DFT results

[PET-OMat-S (machine-learned potential)] Cr7Ge (space group Pm-3), +1% biaxial strain in the (001) plane, other dimensions held (remark: without LO-TO splitting): highest zone-center phonon frequency = 303 cm⁻¹
[DFT-PBEsol] MgCd2Be2Te5 (space group I-4m2), +2.25% shear strain between [001] and [110] (remark: without LO-TO splitting): highest zone-center phonon frequency = 460 cm⁻¹
[DFT (r2SCAN)] LiTaRuSn (space group F-43m): calculated smallest direct gap = 1.691 eV
[r2SCAN+D3(BJ)-ATM] Rb3TaTe2Po2 (space group Fmm2): mean electronic relative permittivity = 4.896, long-wavelength refractive index (mean over directions) = 2.213